Computed values

DFT-HSE06 run on tetragonal ordered Cd0.2Zn0.8O [I-4m2] finished: theoretical widest gap near the Fermi level = 1.891 eV, theoretical gap between filled and empty levels = 1.891 eV
DFT (LDA) run on Al2CO [I-42d], (110) surface, 9.4 Å film finished: electron affinity = 4.01 eV